{"compound": "CSe2", "space_group": "P4_2/mnm, No. 136", "system": "0.5 GPa, relaxed from the P41212 structure", "method": "rVV10", "enthalpy difference with respect to the Cmce structure [meV atom⁻¹]": 25.14}